Task: estimate the TASK result for a C dangling bond (backed by three Si) with Sb in place of the C near the interface of SiO2 on the polar faces of 4H-SiC (1.0 Å into the 4H-SiC from interface 2, the C face, (000-1), of 4H-SiC against SiO2) (remark: one site in one model; one charge is only metastable; its depth differs with its charge; the same calculation in HSE06 missed its lab check).
Answer: transition level above valence band of 4H-SiC (+2/+1) -0.33 eV